sodium lithium tantalum selenide (NaLiTa2Se6) [Cmmm, orthorhombic] | MACE-MPA-0 (machine-learned potential) (remark: without LO-TO splitting) | highest phonon wavenumber at q = 0 (without LO–TO splitting) 221 1/cm
SnGeO4 [Cmmm], at 7.5 GPa | SevenNet-l3i5 (machine-learned potential) (remark: without LO-TO splitting) | highest phonon wavenumber at q = 0 (without LO–TO splitting) 795 1/cm
SnTiO4 [I41/amd] | DFT-PBEsol (remark: without LO-TO splitting) | highest phonon wavenumber at q = 0 (without LO–TO splitting) 881 1/cm
In4Ga2P3As3 [Cm, monoclinic] | PET-OMat-S (machine-learned potential) (remark: without LO-TO splitting) | highest phonon wavenumber at q = 0 (without LO–TO splitting) 320 1/cm
KZn4AsO3 [P-6m2, hexagonal] | MACE-MPA-0 (machine-learned potential) (remark: without LO-TO splitting) | highest phonon wavenumber at q = 0 (without LO–TO splitting) 544 1/cm
silver oxide (AgO) [P42/mmc, tetragonal], +1.5% biaxial strain in (001), no Poisson relaxation | DFT (LDA) (remark: without LO-TO splitting) | highest phonon wavenumber at q = 0 (without LO–TO splitting) 484 1/cm
zirconium vanadium carbide (Zr3VC4) [Pm-3m, cubic] | PET-OMat-S (machine-learned potential) (remark: without LO-TO splitting) | highest phonon wavenumber at q = 0 (without LO–TO splitting) 578 1/cm
B1 NbC | DFT-PBEsol (remark: without LO-TO splitting) | highest phonon wavenumber at q = 0 (without LO–TO splitting) 543 1/cm [observed: zone-centre TO phonon = 17 THz (zone-centre optical mode, TO and LO not distinguished)]
magnesium gallium vanadium phosphide (Mg2GaVP4) [I-4, tetragonal] | optB88-vdW (remark: without LO-TO splitting) | highest phonon wavenumber at q = 0 (without LO–TO splitting) 408 1/cm
AlBN2 [P3m1, trigonal] | PET-OMAD-S (machine-learned potential) (remark: without LO-TO splitting) | highest phonon wavenumber at q = 0 (without LO–TO splitting) 1022 1/cm
GaAl3As3Sb [R3m, rhombohedral] | GFN1-xTB (tight binding) (remark: without LO-TO splitting) | highest phonon wavenumber at q = 0 (without LO–TO splitting) 396 1/cm
Fe3Pt3Pd2Ni4 [Pmm2] | PET-OMat-S (machine-learned potential) (remark: without LO-TO splitting) | highest phonon wavenumber at q = 0 (without LO–TO splitting) 253 1/cm
gallium arsenide (Ga6As) [R-3m, rhombohedral] | DFT-PBE (remark: without LO-TO splitting) | highest phonon wavenumber at q = 0 (without LO–TO splitting) 270 1/cm
Ta4GeC3 [P-43m, cubic] | vdW-DF (remark: without LO-TO splitting) | highest phonon wavenumber at q = 0 (without LO–TO splitting) 649 1/cm
Ga2O3 [R3m] | DFT-PBEsol (remark: without LO-TO splitting) | highest phonon wavenumber at q = 0 (without LO–TO splitting) 699 1/cm [observed: Ga2O3 (β, C2/m): highest zone-centre phonon = 766.7 cm⁻¹ (298 K, Ag(10), highest Raman-active mode)]
intermetallic MgIr2Al [Fm-3m, cubic] | MACE-MPA-0 (machine-learned potential) (remark: without LO-TO splitting) | highest phonon wavenumber at q = 0 (without LO–TO splitting) 336 1/cm